DFT results

Crystal, Symmetry, System, Functional, Phonon thermal conductivity along the a axis [W/(m·K)], "κL,b [W/(m·K)]", c-axis lattice thermal conductivity [W/(m·K)]
Ba3O9Ta2Zn, #164, at T = 600 K, DFT-r2SCAN, 2.8, 2.8, 2.3